Compound & System & Theory & Remark & Result \\
\hline
amorphous Ga-Zn-O with Ga:Zn = 2:1 & Zn atom (neighbours O at 1.88, 1.90, 2.03 and 2.07 Å; nearest metal Zn at 2.86 Å; 2.54 Å from the defect) at an O vacancy (charge +1; the missing O was bonded to 2 Ga and 2 Zn; nearest metals Ga at 1.8 Å, Zn at 2.1 Å, Ga at 2.4 Å, Zn at 2.5 Å and Ga at 3.4 Å) & LAK on r2SCAN geometries & a learned potential made the glass; this form is never the stable one in HSE06 & atomic s spin population ρs in the PAW sphere -0.003 electrons; α minus β p-electron population in the atom's PAW sphere -0.002 electrons; d component of the site-projected spin magnetisation (PAW sphere) 0.006 electrons \\
isolated system of one neutral cesium atom and one neutral lead atom & lowest electronic state found, relative to the separate atoms & scalar-relativistic CCSD(T) & not checked against measurements & V(r = 1 Å) 399.1 eV; V(r = 1.1 Å) 260.5 eV \\
aqueous [Ti(C2H4NO2)(OH)3(H2O)] & distorted octahedral, singlet, ligand bound by 1 O on N and 1 carbonyl O, protonated at amide N; ligand, in any protonation state: acetohydroxamate & B3LYP-D4/C-PCM with no outer waters & - & length of the O–H bond to the most positive H atom 0.971 Å; zero-point energy 343.1 kJ/mol; coordination number of titanium 6 \\
gas-phase abstraction Ni(dmap)2 + OH → Ni(CH3N(CH3)CH2CH(CH2)O)(dmap) + H2O & dmap: 1-dimethylamino-2-propoxide & ωB97X-D3(BJ) & - & activation entropy at 298 K and 1 bar relative to the separated reactants on the doublet surface -144.9 J/(mol K); ZPVE term in the enthalpy barrier for the doublet channel with respect to infinitely separated reactants -3.5 kJ/mol \\